Within PBE0-D3(BJ)/SMD//B3LYP-D4, the breaking of the Si-O bond in a cluster model of SiO2, Si(OH)3-OSiF3, by HF with H3O⁺ participation in the aqueous phase (1 M pre-complexed etchant, +3 explicit H2O, associative route) (remark: this method missed its lab check) is found to have a ΔG‡(25 °C, largest rise from reactants or any earlier minimum) of 50.2 kJ mol⁻¹ and a decadic logarithm of the Eyring–Polanyi rate per bond in s⁻¹ at 25 °C with the pre-formed etchant complex at 1 mol dm⁻³ of 4.0.

Si–N bond rupture upon HF attack on the silicon nitride model compound Si(NHSiH3)2(NH2)-NHSiH3 in aqueous media (3 additional explicit waters, etchant concentration 1 mol/L, associative mechanism, alternative to the lowest-energy path located) was studied in PBE0-D3(BJ)/SMD//B3LYP-D4 (remark: this method missed its lab check; ωB97M-V's Si-N barriers are far below those from measured etch rates), where its ΔG‡(25 °C, largest rise from reactants or any earlier minimum) equals 64.9 kJ mol⁻¹.

Within LC-ωPBE-D3(BJ)/SMD//B3LYP-D4, hydrolysis of the Si–O bond in the SiO2 cluster model SiF3-OSi(OH)F2 by H2O in aqueous solution (3 additional explicit water molecules, pure water, associative pathway, not the lowest one found) (remark: this method missed its lab check; rough, as a constrained structure stands in for a saddle) is found to have a ΔG‡(25 °C, largest rise from reactants or any earlier minimum) of 31.8 kJ mol⁻¹.

Within r2SCAN-D4/SMD//B3LYP-D4, water attack on SiHF2-H with Si–H bond rupture in aqueous media (model with 3 extra explicit waters, reacting associatively in pure water) (remark: this method missed its lab check) is found to have a ΔG‡(25 °C, largest rise from reactants or any earlier minimum) of 45.4 kJ mol⁻¹ and a log10(k_Eyring/s⁻¹) per bond at 25 °C in pure water of 4.8.

the reaction of Si(OH)3-OPO(OH)2 (phosphosilicate glass model cluster) with H3PO4 in water to break the Si–O bond (3 additional explicit waters, etchant concentration 1 mol/L, associative mechanism, alternative to the lowest-energy path located) was studied in ωB97M-V/SMD//B3LYP-D4 (remark: this method missed its lab check), where its ΔG‡(25 °C, largest rise from reactants or any earlier minimum) equals 37.2 kJ mol⁻¹.

Within ωB97M-V/SMD//B3LYP-D4, the aqueous cleavage of the Si-Si bond of SiH3-SiH3 (a cluster model of silicon) by F⁻ with NH4⁺ (3 further explicit waters, etchant at 1 mol/L, its parts already together, associative path) (remark: this method missed its lab check; rough, as its top isn't a saddle) is found to have a ΔG‡(25 °C, largest rise from reactants or any earlier minimum) of 89.8 kJ mol⁻¹ and a decadic logarithm of the Eyring–Polanyi rate per bond in s⁻¹ at 25 °C with the pre-formed etchant complex at 1 mol dm⁻³ of -2.9.

Within ωB97M-V/SMD//B3LYP-D4, the aqueous cleavage of the Ga-As bond of Ga(OH)2(H2O)-AsH2 (a cluster model of GaAs) by H3PO4 (2 further explicit waters, etchant at 1 mol/L, a path on which the metal first binds the new group) (remark: this method missed its lab check; the metal has fewer neighbors than in many solids, so may react far more easily than its film; the metal may hold too few waters; ωB97M-V's barriers on metals are below measured ones) is found to have a ΔG‡(25 °C, largest rise from reactants or any earlier minimum) of 69.9 kJ mol⁻¹ and a decadic logarithm of the Eyring–Polanyi rate per bond in s⁻¹ at 25 °C with etchant at 1 mol dm⁻³ of 0.5.

Within LC-ωPBE-D3(BJ)/SMD//B3LYP-D4, the Si-O bond-breaking step in the wet etch of Si(CH3)3-OSiH3 (low-k organosilicate glass cluster model) by aqueous HF with H3PO4 (1 M pre-complexed etchant, +3 explicit H2O, direct reaction, no adduct formed) (remark: this method missed its lab check) is found to have a ΔG‡(25 °C, largest rise from reactants or any earlier minimum) of 99.5 kJ mol⁻¹ and a decadic logarithm of the Eyring–Polanyi rate per bond in s⁻¹ at 25 °C with the pre-formed etchant complex at 1 mol dm⁻³ of -4.6.

aqueous Si-O scission with OH⁻ as the etching species (Si(OH)3-OSi(OH)3 cluster for SiO2) (6 additional explicit waters, etchant concentration 1 mol/L, associative mechanism, alternative to the lowest-energy path located) was studied in LC-ωPBE-D3(BJ)/SMD//B3LYP-D4 (remark: this method missed its lab check), where its ΔG‡(25 °C, largest rise from reactants or any earlier minimum) equals 67.1 kJ mol⁻¹.

Within PBE0-D3(BJ)/SMD//B3LYP-D4, hydrolysis of the B–N bond in the SiBN cluster model B(OH)2-NHSiH3 by H2O in aqueous solution (model with 3 extra explicit waters, reacting associatively in pure water) (remark: this method missed its lab check) is found to have a ΔG‡(25 °C, largest rise from reactants or any earlier minimum) of 72.0 kJ mol⁻¹ and a log10(k_Eyring/s⁻¹) per bond at 25 °C in pure water of 0.2.

Si–N bond rupture upon HF attack on the silicon nitride model compound Si(NH2)3-NHSi(OH)3 in aqueous media (associative pathway, 3 additional explicit waters, etchant concentration 1 mol/L) was studied in ωB97M-V/C-PCM//B3LYP-D4 (remark: this method missed its lab check; probably overstates the barrier, as another protonated group would leave first; ωB97M-V's Si-N barriers are far below those from measured etch rates), where its ΔG‡(25 °C, largest rise from reactants or any earlier minimum) equals 39.6 kJ mol⁻¹ and its decadic logarithm of the Eyring–Polanyi rate per bond in s⁻¹ at 25 °C with etchant at 1 mol dm⁻³ equals 5.9.

the oxidation of the Si–Ge bond in SiGe (modeled as a Si(GeH3)(OH)2-GeH3 cluster) by H2O2 together with F⁻ in aqueous solution (stepwise oxidation mechanism, with 3 additional explicit waters, etchant as a preformed complex at 1 M) was studied in ωB97M-V/C-PCM//B3LYP-D4 (remark: this method missed its lab check; ωB97M-V's barriers for Ge and SiGe are far above those from measured etch rates), where its ΔG‡(25 °C, largest rise from reactants or any earlier minimum) equals 48.8 kJ mol⁻¹ and its decadic logarithm of the Eyring–Polanyi rate per bond in s⁻¹ at 25 °C with the pre-formed etchant complex at 1 mol dm⁻³ equals 4.2.

Within LC-ωPBE-D3(BJ)/SMD//B3LYP-D4, Si-O bond breaking by H2O, with assistance from H2SO4, in the water-solvated Si(OH)3-OSi(OH)3 cluster model of SiO2 (associative mechanism, not the lowest pathway located, 3 additional explicit waters, preformed etchant complex at 1 mol/L) (remark: this method missed its lab check) is found to have a ΔG‡(25 °C, largest rise from reactants or any earlier minimum) of 77.4 kJ mol⁻¹.

the aqueous cleavage of the Si-N bond of Si(NHSiH3)(OH)2-NHSiH3 (a cluster model of silicon nitride) by OH⁻ (3 further explicit waters, etchant at 1 mol/L, associative path) was studied in ωB97M-V/SMD//B3LYP-D4 (remark: this method missed its lab check; ωB97M-V's Si-N barriers are far below those from measured etch rates), where its ΔG‡(25 °C, largest rise from reactants or any earlier minimum) equals 63.8 kJ mol⁻¹, its decadic logarithm of the Eyring–Polanyi rate per bond in s⁻¹ at 25 °C with etchant at 1 mol dm⁻³ equals 1.6 and its log_10 of the per-bond second-order Eyring rate constant (M⁻¹ s⁻¹) at 25 °C in the dilute limit equals 3.9.

the aqueous oxidation of the Si-Ge bond of SiH(GeH3)(SiH3)-GeH3 (a cluster model of SiGe) by H2O2 (3 further explicit waters, etchant at 1 mol/L, an alternative to the lowest path found, one-step oxidation) was studied in PBE0-D3(BJ)/SMD//B3LYP-D4 (remark: this method missed its lab check; ωB97M-V's barriers for Ge and SiGe are far above those from measured etch rates), where its ΔG‡(25 °C, largest rise from reactants or any earlier minimum) equals 128.3 kJ mol⁻¹.

Si–C bond cleavage in the SiC or SiCO cluster model Si(OH)3-CH2SiH3 by F⁻ in aqueous solution (no further explicit waters, etchant at 1 mol/L, associative path) was studied in PBE0-D3(BJ)/SMD//B3LYP-D4 (remark: this method missed its lab check; B3LYP-D4 and ωB97M-V disagree, so the saddle may be misplaced; with so few waters the separated reactants lie too high, so the etchant seems too reactive), where its ΔG‡(25 °C, largest rise from reactants or any earlier minimum) equals 89.4 kJ mol⁻¹ and its decadic logarithm of the Eyring–Polanyi rate per bond in s⁻¹ at 25 °C with etchant at 1 mol dm⁻³ equals -2.9.

aqueous Si–O bond cleavage by H2O, assisted by H3PO4, in the low-k organosilicate model cluster Si(CH3)2(OH)-OSi(OH)3 (associative pathway, 3 additional explicit waters, etchant concentration 1 mol/L) was studied in r2SCAN-D4/SMD//B3LYP-D4 (remark: this method missed its lab check), where its ΔG‡(25 °C, largest rise from reactants or any earlier minimum) equals 98.9 kJ mol⁻¹ and its decadic logarithm of the Eyring–Polanyi rate per bond in s⁻¹ at 25 °C with etchant at 1 mol dm⁻³ equals -4.5.

the aqueous cleavage of the Si-O bond of Si(OSiH3)2F-OSiH3 (a cluster model of SiO2) by HCl (3 further explicit waters, etchant at 1 mol/L, its parts already together, associative path) was studied in ωB97M-V/C-PCM//B3LYP-D4 (remark: this method missed its lab check), where its ΔG‡(25 °C, largest rise from reactants or any earlier minimum) equals 92.2 kJ mol⁻¹ and its decadic logarithm of the Eyring–Polanyi rate per bond in s⁻¹ at 25 °C with the pre-formed etchant complex at 1 mol dm⁻³ equals -3.4.

Within ωB97M-V/SMD//B3LYP-D4, the wet-etch step in which aqueous H3PO4 cleaves the Si-H bond on silicon (modeled as the cluster SiH(SiH3)2-H) (explicit solvation by 3 extra waters, 1 molar etchant, direct channel, not via an adduct) (remark: this method missed its lab check) is found to have a ΔG‡(25 °C, largest rise from reactants or any earlier minimum) of 113.0 kJ mol⁻¹, a decadic logarithm of the Eyring–Polanyi rate per bond in s⁻¹ at 25 °C with etchant at 1 mol dm⁻³ of -7.0 and a log_10 of the per-bond second-order Eyring rate constant (M⁻¹ s⁻¹) at 25 °C in the dilute limit of -7.0.

Si-N bond breaking by H2O, with assistance from H3PO4, in the water-solvated Si(NH2)3-N(CH3)2 cluster model of SiCN (associative pathway, 3 additional explicit waters, etchant concentration 1 mol/L) was studied in ωB97M-V/SMD//B3LYP-D4 (remark: this method missed its lab check; probably overstates the barrier, as another protonated group would leave first; ωB97M-V's Si-N barriers are far below those from measured etch rates), where its ΔG‡(25 °C, largest rise from reactants or any earlier minimum, incl. off-path) equals 79.3 kJ mol⁻¹ and its decadic logarithm of the Eyring–Polanyi rate per bond in s⁻¹ at 25 °C with etchant at 1 mol dm⁻³ equals -1.1.

the aqueous cleavage of the Si-O bond of Si(OSiH3)2(CH3)-OSiH3 (a cluster model of a low-k organosilicate) by HCl (3 further explicit waters, etchant at 1 mol/L, its parts already together, an alternative to the lowest path found, associative path) was studied in LC-ωPBE-D3(BJ)/SMD//B3LYP-D4 (remark: this method missed its lab check), where its ΔG‡(25 °C, largest rise from reactants or any earlier minimum) equals 92.2 kJ mol⁻¹.

Ge–Si oxidation by HO2⁻(aq) in SiGe modeled as the Ge(SiH3)(OH)2-SiH3 cluster (non-concerted oxidation, 1 mol dm⁻³ etchant, no further explicit water molecules) was studied in DLPNO-CCSD(T)/CBS//B3LYP-D4 plus ωB97M-V/SMD solvation (remark: this method missed its lab check; with so few waters the separated reactants lie too high, so the etchant seems too reactive; ωB97M-V's barriers for Ge and SiGe are far above those from measured etch rates), where its ΔG‡(25 °C, largest rise from reactants or any earlier minimum) equals 31.4 kJ mol⁻¹ and its decadic logarithm of the Eyring–Polanyi rate per bond in s⁻¹ at 25 °C with etchant at 1 mol dm⁻³ equals 7.3.

Si-O bond breaking by H2SO4(aq) in SiO2 modeled as a Si(OSiH3)(OH)2-OSiH3 cluster (associative mechanism, not the lowest pathway located, 3 additional explicit waters, preformed etchant complex at 1 mol/L) was studied in PBE0-D3(BJ)/SMD//B3LYP-D4 (remark: this method missed its lab check), where its ΔG‡(25 °C, largest rise from reactants or any earlier minimum) equals 86.8 kJ mol⁻¹.

Within r2SCAN-D4/SMD//B3LYP-D4, aqueous Si-O scission with H2F3⁻ as the etching species (Si(OH)3-OSiH3 cluster for SiO2) (associative pathway, 3 additional explicit waters, etchant concentration 1 mol/L) (remark: this method missed its lab check) is found to have a ΔG‡(25 °C, largest rise from reactants or any earlier minimum) of 49.6 kJ mol⁻¹ and a decadic logarithm of the Eyring–Polanyi rate per bond in s⁻¹ at 25 °C with etchant at 1 mol dm⁻³ of 4.1.